Simulation summary

According to DFT-PBEsol, Na2LiSb in Fm-3m has a calculated band gap of 0.73 eV.

According to hybrid DFT (HSE06), InGaAl3N5 in R3m has a calculated band gap of 2.26 eV.

According to HSE12, Mg2AsH in R-3m, No. 166 (lattice fixed to that of Mg2PH) has a calculated band gap of 2.47 eV.

According to rev-vdW-DF2, tetraarsenic triselenide in R-3m, No. 166 has a calculated band gap of 0.00 eV.

According to LAK, stannite-type CZGeSe (under uniaxial strain of -1.2% in the [100] direction) has a calculated band gap of 0.37 eV. Measurements on unstrained Cu2ZnGeSe4 (tetragonal) find a band gap of 1.63 eV.

According to hybrid DFT (HSE06), MgGa2PbN4 in Pmm2 has a calculated band gap of 1.06 eV.

At the hybrid DFT (HSE06) level, SrMgO2 in P4/nmm, No. 129 shows a calculated band gap of 4.79 eV.

At the HSEsol level, BaSeS in Cmcm shows a calculated band gap of 1.80 eV.

At the DFT (r2SCAN) level, In4BN4Sb in R3m, No. 160 (3 GPa) shows a calculated band gap of 0.00 eV.

According to DFT (r2SCAN), YCuIn in P6_3/mmc, No. 194 has a calculated band gap of 0.00 eV.

According to rSCAN, W2GaC in R3m, No. 160 (ε_biax = +2.4% in the (0001) plane) has a calculated band gap of 0.00 eV.

According to DD-r2SCANH, AgIn4AlSe8 in P-42m has a calculated band gap of 1.66 eV.

At the SG4 level, Rb2Cd2H4ClF in I4/mmm, No. 139 shows a calculated band gap of 0.00 eV.

At the hybrid DFT (HSE06) level, Sc2SbBi in P6_3/mmc, No. 194 (4 GPa) shows a calculated band gap of 0.00 eV.

At the hybrid DFT (HSE06) level, MgHfGa2 in P4/mmm shows a calculated band gap of 0.00 eV.

At the r2SCAN+rVV10 level, Co2Al2Si in P-3m1, No. 164 (under uniaxial strain of -1% in the [0001] direction) shows a calculated band gap of 0.00 eV.